DFT results

* BaMnN₃ (space group #63), (100) surface, 6.2 Å film: DFT (PBEsol) (remark: doubtful: the cells may differ in a second way, such as a distortion that only some of them made, so their differences needn't come from the stated change) net moment 0.13 μB per atom
* Mn₃Co₅Ni₂ (space group #123), (110) surface, 6.9 Å film: DFT (LDA) (remark: not the ground state) net moment 1.82 μB per atom
* MgMnCu₂S₄ (space group #121), (100) surface, 10.6 Å film: hybrid DFT (HSE06) net moment 0.50 μB per atom
* LaMn2SiN (space group Cmcm), (100) surface, 3.8 Å film: DFT (r2SCAN) (remark: not the ground state) net moment 1.14 μB per atom
* FeCo₃Ge (space group #63), (001) surface, 5.9 Å film: r2SCAN+rVV10 net moment 1.59 μB per atom
* CrZrCN (space group #160), (112̄0) surface, 6.3 Å film: hybrid DFT (HSE06) (remark: not the ground state) net moment 0.52 μB per atom
* MnRh₂Ga (space group #225): PBEsol+SOC net moment 1.03 μB per atom
* L12-ordered Fe₃Pt, (311) surface, 6.6 Å film: DFT (PBEsol) net moment 2.20 μB per atom
* Cr2ZrS4 (space group C2/m), (001) surface, 5.4 Å film: hybrid DFT (HSE06) net moment 0.93 μB per atom
* cobalt(II) pyrophosphate (Co₂P₂O₇) (space group #14), (010) surface, 14.5 Å film: hybrid DFT (HSE06) (remark: not the ground state) net moment 0.55 μB per atom
* PdCrO₄ (space group #109): DFT (PBEsol) net moment 0.32 μB per atom
* MgNi₃ (space group #194), (0001) surface, 4.1 Å film: DFT (r2SCAN) (remark: doubtful) net moment 0.42 μB per atom
* TiCoGe (space group P63mc), (10-10) surface, 3.4 Å film: DFT (PBEsol) net moment 0.38 μB per atom
* half-Heusler HoNiBi: hybrid DFT (HSE06) net moment 1.21 μB per atom
* Co2B (space group I4/mcm), (100) surface, 9.8 Å film: DFT (r2SCAN) net moment 0.91 μB per atom
* W2Mo2RuRhCo10 (space group Imm2): WC net moment 0.07 μB per atom
* Rb₂MnHgCl₆ (space group #148): r2SCAN+rVV10 (remark: not the ground state) net moment 0.50 μB per atom
* ThCrS₃ (space group #62), (100) surface, 14.2 Å film: hybrid DFT (HSE06) (remark: not the ground state) net moment 0.80 μB per atom
* MnIr₂Ga₄ (space group #12): DFT (PBEsol) net moment 0.45 μB per atom
* VPd5Au2 (space group I4/mmm), (100) surface, 7.9 Å film: DFT (r2SCAN) net moment 0.15 μB per atom
* LaCe3Ni4Bi4 (space group P-43m): hybrid DFT (HSE06) net moment 0.25 μB per atom
* USbS (space group P4/nmm): OFR2 net moment 0.88 μB per atom
* SrVZnF6 (space group P312): r2SCAN+rVV10 net moment 0.33 μB per atom
* lithium ytterbium oxide (LiYbO₂), thin (001)-oriented layer, about 7 Å thick, with Fe for the outermost Yb: DFT (r2SCAN) (remark: 4f moments left out) net moment 0.83 μB per atom